F7 La1 Pb1 Sn1 in P1, triclinic (no spin) was studied in DFT-r2SCAN, where its density equals 6.07 g/cm³.
Within DFT-r2SCAN, Ca3Y2O6 in C2/m is found to have a density of 3.98 g/cm³, an energy above competing phases of 92 meV/atom and a cohesive energy of 6.29 eV/atom.
B6 Ba1 Ni12 in R-3m, rhombohedral was studied in DFT-r2SCAN, where its calculated band gap equals 0.0 eV.
Within Quantum ESPRESSO (PBE, equivalent core), the H3C–Si–O–Si(O)–NH2 surface dimer under −1% strain is found to have a Si 2p shift of the left atom of 1.34 eV and a Si 2p shift of the right atom of 2.17 eV.